Calculations on Pt3Sb2S2 (I213) with r²SCAN yield a shortest Pt–S distance of 2.34 angstrom and a shortest Pt–Sb distance of 2.69 angstrom. With r²SCAN, we obtain for Fe2AlSi (P4/mmm) a shortest Fe–Si distance of 2.36 angstrom and a shortest Fe–Al distance of 2.46 angstrom. With r²SCAN+rVV10, we obtain for C16H20CoN14 (P-1) an electric field gradient (EFG) V_zz at cobalt nuclei of 16.7 ×10²¹ V/m², an EFG asymmetry parameter η at the Co site of 0.60, a magnitude of C_Q(Co) of 169 MHz and a frequency of the uppermost Co NQR line of 34.9 MHz. Calculations on PdYF5 (P-1, No. 2) with r²SCAN yield a shortest Pd–F distance of 1.97 angstrom and a shortest Y–F distance of 2.16 angstrom. Calculations on BaNi12P6 (R-3m) with r²SCAN yield a lightness in the CIE L*a*b* color space of 72, an a* of -1, a CIELAB b* of 1 and a CIE 1976 a,b chroma of 1. With r²SCAN, we obtain for Fe6Si2B (P-62m, No. 189) (remark: metallic, and in good metals electrons carry most of the heat) a PBEsol Wiedemann-Franz electronic thermal conductivity κ_el at room temperature of 27 W/mK, a K/G of 1.99, a P-wave velocity V_P of 7.07 km s⁻¹, a transverse sound velocity of 3.88 km s⁻¹, an average sound velocity of 4.33 km s⁻¹, a Debye temperature T_D of 585 K and a glass limit of κ_lat of 1.7 W/mK. Calculations on Au2Pd6Nb (P4_2/mnm, No. 136) with r²SCAN yield a bare plasma frequency ω_pl of 3.88 eV, an RMS Fermi velocity of 4.51 ×10⁵ m/s, a product of resistivity and mean free path of 16.0 ×10⁻¹⁶ Ω m², a minimum unscreened plasma frequency of 3.80 eV, a maximum plasma energy ħω_p of 3.92 eV and a resistivity scaling figure of merit ρλ for the best axis of 15.8 ×10⁻¹⁶ Ω m². With r²SCAN+rVV10 shifted to the HSE06 gap, we obtain for Zn2MgTe3 (Cc, No. 9) a theoretical optical absorption onset relative to E_g of 0.04 eV, a photon energy hν at the 10 per micron onset of direct absorption of 3.46 eV, a direct contribution to the absorption coefficient at 589 nm of 0.00 per μm and a theoretical maximum power conversion efficiency of a 0.5 μm thick solar cell from direct absorption of 9.7 %.